Computed values

We ran GGA-PBEsol on In incorporated on the Sn sublattice in SnHfCd₂O₆ [R3] (1/4 substitution) (remark: doubtful: the moment doesn't fit the electron count, so bands are partly filled on this k-mesh) and found that its net magnetic moment of the simulation cell (spin only) is 0.805 μB and its maximum site-projected spin moment is 0.053 μB.
We ran vdW-DF2 on Fe substituting for Ge in chalcopyrite ZnGeAs2 [I-42d] (1 in 8) and found that its net magnetic moment of the simulation cell (spin only) is 4 μB and its maximum site-projected spin moment is 3.131 μB.
When Bi substituting for Zn (site 2 of 3) in Zn3Mo2O9 [P21/m] (1 in 6) is calculated with LDA, the net magnetic moment of the simulation cell (spin only) is 1 μB.
When As incorporated on the Te sublattice in W₂Se₃Te [P2/m] (1/4 substitution) is calculated with rVV10 (remark: doubtful: the moment doesn't fit the electron count, so bands are partly filled on this k-mesh), the net magnetic moment of the simulation cell (spin only) is 0.633 μB and the maximum site-projected spin moment is 0.107 μB.
We ran LDA on Sn substituting for Cu in CuC2N3 [Cmcm] (1 in 6) (remark: doubtful) and found that its net magnetic moment of the simulation cell (spin only) is 0.002 μB and its maximum site-projected spin moment is 0.001 μB.
We ran r²SCAN on Hg substituting for Ga in delafossite CuGaO2 [R-3m] (14.3% Hg) and found that its net magnetic moment of the simulation cell (spin only) is 1 μB and its maximum site-projected spin moment is 0.130 μB.
We ran r²SCAN on a neutral Se vacancy (site 1 of 2) in La₄SSe₅ [Immm] (supercell size: 30 atoms) (remark: doubtful: the moment doesn't fit the electron count, so bands are partly filled on this k-mesh) and found that its net magnetic moment of the simulation cell (spin only) is 1.333 μB and its maximum site-projected spin moment is 0.083 μB.
When K substituting for Ba in BaCO3 [Ama2] (25% K) is calculated with GGA-PBEsol, the net magnetic moment of the simulation cell (spin only) is 1 μB and the maximum site-projected spin moment is 0.068 μB.
We ran GGA-PBEsol on As incorporated on the O sublattice (site 1 of 3) in brownmillerite Al₂Ca₂O₅ (5% As doping) and found that its net magnetic moment of the simulation cell (spin only) is 1 μB and its maximum site-projected spin moment is 0.385 μB.
We ran GGA-PBEsol on Re incorporated on the vanadium sublattice in V₂CaO₆ [C2/m] (25% Re doping) and found that its net magnetic moment of the simulation cell (spin only) is 2 μB and its maximum site-projected spin moment is 0.469 μB.
When C incorporated on the O sublattice (3-fold site) in M-type TaYO₄ (12.5% C doping) is calculated with LDA, the net magnetic moment of the simulation cell (spin only) is 2 μB and the maximum site-projected spin moment is 0.417 μB.
When Ni incorporated on the Co sublattice in olivine CoPO₄ (12.5% Ni doping) is calculated with GGA-PBEsol (remark: not the ground state; doubtful: the cell isn't fully relaxed), the net magnetic moment of the simulation cell (spin only) is 26.71 μB and the maximum site-projected spin moment is 2.861 μB.
When a neutral In-on-Sb antisite (next to 4 In) in In3AlAs2Sb2 [Pmm2] (32-atom cell) is calculated with r²SCAN (remark: doubtful: the moment doesn't fit the electron count, so bands are partly filled on this k-mesh), the net magnetic moment of the simulation cell (spin only) is 0.565 μB and the maximum site-projected spin moment is 0.066 μB.
We ran vdW-DF2 on a neutral Nb vacancy in NbAl₂KO₆ [C2/c] (supercell size: 40 atoms) and found that its net magnetic moment of the simulation cell (spin only) is 5 μB and its maximum site-projected spin moment is 1.008 μB.
When a neutral P vacancy (site 4 of 4) in In₄P₂AsSb [Pm] (supercell size: 32 atoms) is calculated with HSE (remark: doubtful), the net magnetic moment of the simulation cell (spin only) is 0.000 μB and the maximum site-projected spin moment is 0.000 μB.
When C substituting for N (6-fold site) in Ba2VN3 [Cmcm] (1 in 18) is calculated with r2SCAN+rVV10, the net magnetic moment of the simulation cell (spin only) is 1 μB and the maximum site-projected spin moment is 0.363 μB.